- KCmMo2O8 (space group I-4): r2SCAN total magnetic moment 0.00 μB per formula unit
- KBr₂Cl₆ (space group C2/c, #15): r²SCAN+rVV10 (ρλ)_max (worst transport axis) 132 ×10⁻¹⁶ Ω m², degree of transport spin polarisation -99 %
- Cr₂RuSe₄ (space group P1̄, #2): r2SCAN electron effective mass mn* (density of states) 7.7 m₀, conduction band effective density of states Nc at 300 K 5.4e+20 cm⁻³, energy distance to the next-lowest conduction band with the same spin orientation 0.01 eV, effective hole mass 1.2 m₀, density-of-states mass md* for holes 2.0 m₀, valence-band effective DOS at 300 K 6.9e+19 cm⁻³
- AgSn₂GeAs₄ (space group I4̄2m, #121): r²SCAN+rVV10 interband ε2 at 3 eV 12, interband ε2 at 5 eV 10
- NbV (space group Pm-3m): r2SCAN average atomic basin volume of niobium from Bader analysis 18.4 Å3, average atomic basin volume of vanadium from Bader analysis 13.7 Å3
- TiPdIn₂ (space group Cmcm, #63): r2SCAN mean Bader charge on titanium atoms 1.23 e, mean Bader charge on palladium atoms -1.16 e, mean Bader charge on indium atoms -0.03 e
- Sr2RhPdAl6 (space group R-3m): r2SCAN Al quadrupolar coupling magnitude 13.0 MHz, highest pure quadrupole resonance frequency of aluminum 3.83 MHz
- UIr2Si2 (space group P4/nmm): r2SCAN orbital-resolved DOS at EF for U 6d (eV⁻¹ per U atom) 0.50, orbital-resolved DOS at EF for U 5f (eV⁻¹ per U atom) 1.62, orbital-resolved DOS at EF for Ir 5d (eV⁻¹ per Ir atom) 0.25, orbital-resolved DOS at EF for Si 3p (eV⁻¹ per Si atom) 0.19
- Rb₂MgPu₃O₁₂ (space group R3̄m, #166): r2SCAN E_hull 40 meV/atom, cohesive energy Ec 5.11 eV atom⁻¹, crystallographic density Dx 6.10 g/cm^3, spin-orbit-corrected formation energy per atom -2.588 eV atom⁻¹
- LaIrPO (space group P4/nmm, #129): r2SCAN mean atomic volume 17.4 Å³/atom
- CeZrTaN₃ (space group P2₁/m, #11): r2SCAN average atomic basin volume of cerium from Bader analysis 16.2 Å3, average atomic basin volume of zirconium from Bader analysis 12.0 Å3, average atomic basin volume of tantalum from Bader analysis 12.9 Å3, average atomic basin volume of nitrogen from Bader analysis 11.8 Å3
- Hf₄InGe₇ (space group I4̄m2, #119): r2SCAN mean atomic volume 18.2 Å³/atom